Compound	System	Method	Remark	Result
pristine α-Al₂O₃(0001)	reaction Al* + Hdmae(g) → Al(dmae)* + H* (on O) (dmae = 2-dimethylaminoethoxide) at a top Al atom (originally bonded to 3 O), simulation cell with a 1.37 nm² cross-section parallel to the surface	HSE06-D3(BJ)//r2SCAN+rVV10	not checked against measurements	reaction energy of the ligand's uptake -3.57 eV
gaseous NbH2	name: niobium dihydride	ωB97M-V//ωB97X-D3(BJ)	not checked against measurements	ionization energy (adiabatic, cation rearranged) 7.02 eV; vertical electron affinity 0.83 eV; AEA 0.94 eV; anion VDE 0.99 eV
polar Pca2₁ orthorhombic ZrO₂	monodomain (001) film at a biaxial strain of +1%, Voigt axes set with 1 on the long axis and 3 on the polarization vector counted from the fluorite structure	DFT (r2SCAN)	not checked against measurements	stiffness tensor element c44 84 GPa; stiffness tensor element c55 75 GPa; stiffness tensor element c66 109 GPa
hydroxylated monoclinic HfO2(-111), with 2.3 terminal OH and 2.3 bridging OH per nm²	band of the bend of OH bonded to two Hf (the lower in wavenumber of 2 such; 2 modes per cell) at the reacting site before the step O-H* + MoO2Cl2 → O-MoO2Cl* + HCl, 1.3 nm² cell	DFT (PBEsol)	such values missed their lab check in r2SCAN+rVV10	intensity-weighted average harmonic wavenumber 1015 cm^-1
V_O + 2 F near the a-HfO₂/a-In₂O₃ interface	within non-crystalline In₂O₃, 6.5 Å from interface no. 1	hybrid DFT (HSE06)	one site in one model; a lower structure may be missing; not checked against measurements	reaction energy for defect passivation using F₂ molecules as source or sink of atoms, Fermi level at the middle of the amorphous In₂O₃ band gap (exothermic negative) -4.96 eV; passivation reaction energy using 2 HF as the source and giving off H₂ (negative for exothermic), with EF at mid-gap of amorphous In₂O₃ 0.85 eV
amorphous indium gallium zinc oxide with an atomic ratio of In:Ga:Zn = 1:2:1	O atom (bonded to 1 In, 1 Ga and 1 Zn; 3.01 Å from the defect) at an O vacancy (charge 0; the missing O was bonded to 2 Ga and 1 Zn; nearest metals Ga at 1.5 Å, Ga at 1.6 Å, Zn at 2.1 Å, Zn at 3.4 Å and Ga at 3.5 Å)	LAK on r2SCAN geometries	such values missed their lab check; a learned potential made the glass	nuclear quadrupole coupling constant C_Q of ¹⁷O -3.76 MHz
Σ75 (7-51)[11-2] symmetric tilt grain boundary in rock-salt MgO	-	DFT (PBEsol)	not checked against measurements	grain boundary energy per unit area 2.126 J/m^2
one aluminum atom on an unsupported 1T-phase PtSe₂ monolayer with one selenium vacancy on the upper side	-	RPBE on r2SCAN+rVV10 geometries	not checked against measurements; may not be converged; leaving the opening costs more	activation energy for passing through the sheet from above, starting from the landing site 2.18 eV; out-of-plane diffusion barrier across the sheet from the bottom side, from the landing site 0.11 eV